Calculations on Cu₂SiO₃ (Cmc2₁) ((100) biaxial strain, ε = +0.8%) with rVV10 yield a maximum first-shell bond length around copper of 1.906 angstrom and a strain perpendicular to the (100) plane of -1.130 %. Calculations on Sn₄Cu (Ccce) (+1% [010] uniaxial strain) with DFT (PBEsol) yield a maximum first-shell bond length around copper of 2.770 angstrom and an average Poisson strain of -0.174 %. With r2SCAN meta-GGA, we obtain for CuCrTe₄ (P2/m) ((100) biaxial strain, ε = +3%) a maximum first-shell bond length around copper of 2.599 angstrom and a strain perpendicular to the (100) plane of -1.626 %. Calculations on chalcostibite CuSbS₂ (Pnma) (4 GPa) with r2SCAN meta-GGA yield a maximum first-shell bond length around copper of 2.278 angstrom and a relative change in volume ΔV/V0 of -6.410 %.